An In atom (bonded to 4 O at 2.04 to 2.10 Å) in amorphous InGaZnO4 of low density (5.24 g/cm³) (defect-free, quenched sample 8) was studied in r2SCAN (remark: such values missed their lab check, which had only other elements; a learned potential made the glass), where its ¹¹⁵In NMR quadrupolar coupling parameter C_Q equals -204 MHz and its η_Q equals 0.79. The reaction Mo(CO)6 → Mo(CO)5* + CO on amorphous SiO2 with 4.1 Si-CH3 per nm² (1.45 nm² cell, gas at 10 Pa) was studied in transition-state theory on r2SCAN+rVV10 (remark: this method missed its lab check on sticking probabilities; may include the release of crowding strain; one patch of a glass that a learned potential made; the slab may have a lower form), where its log10 of the net rate per site in s⁻¹ at 150 °C, ignoring competing reactions equals -9.6, its log10 of the net rate per site in s⁻¹ at 250 °C, ignoring competing reactions equals -7.6, its log10 of the net rate per site in s⁻¹ at 350 °C, ignoring competing reactions equals -6.3 and its log10 of the net rate per site in s⁻¹ at 450 °C, ignoring competing reactions equals -5.2.